DFT results

* rock-salt SrO (Fm-3m), (001) surface, 15.6 Å film: PBE surface formation energy 0.5 J m-2
* Li4NCl (R-3m), (11-20) surface, 5.4 Å film: LDA (remark: doubtful: it includes the strain energy of another functional's geometry) surface formation energy 0.6 J m-2
* iron titanium sulfide (FeTi2S4) (#12), (001) surface, d_slab = 5.1 Å: PBEsol (remark: doubtful) average DOS within approximately ±0.2 eV of the Fermi level 0.699 states/eV per atom
* MoSnS2Se2 (#8): r²SCAN average DOS within approximately ±0.2 eV of the Fermi level 0.335 states/eV per atom